Computed values

## tetragonal Be7Cu2O9 (P-4b2)
r2SCAN+U results
elastic shear modulus: 130 GPa
Young's modulus E: 325 GPa

## tetragonal Al2CrMnTi4 (P-4m2)
r2SCAN results
elastic shear modulus: 66 GPa
Young's modulus E: 163 GPa

## cubic Al3Cu8SnTi4 (Pm-3m)
r2SCAN results
elastic shear modulus: 57 GPa
Young's modulus E: 151 GPa

## rhombohedral Ca3FeO6Rh (R-3c)
r2SCAN+U results
elastic shear modulus: 67 GPa
Young's modulus E: 174 GPa

## ScMn2Si (C2)
r2SCAN results
elastic shear modulus: 75 GPa
Young's modulus E: 175 GPa

## cubic HgInSr2 (Fm-3m)
r2SCAN+rVV10 results
elastic shear modulus: 18 GPa
Young's modulus E: 45 GPa

## tetragonal Ba2NiO4 (I4/mmm)
r2SCAN results
elastic shear modulus: 48 GPa
Young's modulus E: 123 GPa

## trigonal Ag2F6Li (P3)
r2SCAN results
elastic shear modulus: 15 GPa
Young's modulus E: 42 GPa

## MnB4O7 (Cmcm)
r2SCAN+U results
elastic shear modulus: 125 GPa
Young's modulus E: 315 GPa

## tetragonal FeSn4Ta (P4/nbm)
r2SCAN results
elastic shear modulus: 33 GPa
Young's modulus E: 87 GPa

## Mn4VO5 (I4/m)
r2SCAN+U results
elastic shear modulus: 72 GPa
Young's modulus E: 190 GPa

## orthorhombic MnOsZr (Imma)
r2SCAN results
elastic shear modulus: 84 GPa
Young's modulus E: 217 GPa

## Zr3Co3Ge2P (P-62m)
r2SCAN results
elastic shear modulus: 91 GPa
Young's modulus E: 228 GPa

## hexagonal tricalcium silicate (P63mc)
r2SCAN results
elastic shear modulus: 56 GPa
Young's modulus E: 142 GPa
experiment: Ca3SiO5 (phase not stated): Young's modulus = 135 GPa

## TiMoO4F2 (Pc)
r2SCAN+rVV10 results
elastic shear modulus: 46 GPa
Young's modulus E: 99 GPa

## tetragonal CoNi8 (I4/mmm)
r2SCAN results
elastic shear modulus: 111 GPa
Young's modulus E: 285 GPa

## orthorhombic B2K3Nb2O12Os (Pmm2)
r2SCAN results
elastic shear modulus: 59 GPa
Young's modulus E: 157 GPa

## cubic Ca2H6Os (Fm-3m)
r2SCAN results
elastic shear modulus: 45 GPa
Young's modulus E: 109 GPa

## hexagonal Cu5MnO13Sc6 (P-6m2)
r2SCAN+U results
elastic shear modulus: 46 GPa
Young's modulus E: 127 GPa

## triclinic CaLaMgO6Ta (P-1)
r2SCAN results
elastic shear modulus: 84 GPa
Young's modulus E: 214 GPa

## triclinic CoCrFe16Mg6NO31 (P1)
r2SCAN results
elastic shear modulus: 73 GPa
Young's modulus E: 192 GPa

## tetragonal CuLi3Mn4P4 (P4/nmm)
r2SCAN results
elastic shear modulus: 43 GPa
Young's modulus E: 105 GPa

## ZrCrSi (P-62m), no spin
r2SCAN results
elastic shear modulus: 83 GPa
Young's modulus E: 215 GPa

## rhombohedral As5Cr3HfTi (R3m)
r2SCAN results
elastic shear modulus: 71 GPa
Young's modulus E: 175 GPa

## orthorhombic BaFe2S4 (Cccm)
r2SCAN results
elastic shear modulus: 18 GPa
Young's modulus E: 47 GPa

## rhombohedral MnO3Ru (R-3)
r2SCAN+U results
elastic shear modulus: 20 GPa
Young's modulus E: 56 GPa

## hexagonal AlN4V3 (P63/mmc)
r2SCAN results
elastic shear modulus: 272 GPa
Young's modulus E: 642 GPa

## rhombohedral scandium oxybromide (R-3m)
r2SCAN+D4 results
elastic shear modulus: 22 GPa
Young's modulus E: 56 GPa

## Mn2PN3 (Cmc21)
r2SCAN results
elastic shear modulus: 69 GPa
Young's modulus E: 183 GPa

## monoclinic Ge2Mg2O6 (C2)
r2SCAN results
elastic shear modulus: 31 GPa
Young's modulus E: 82 GPa

## BeCo2O4 (Fd-3m)
r2SCAN results
elastic shear modulus: 145 GPa
Young's modulus E: 364 GPa

## cubic CrCuO3 (Im-3)
r2SCAN+U results
elastic shear modulus: 102 GPa
Young's modulus E: 267 GPa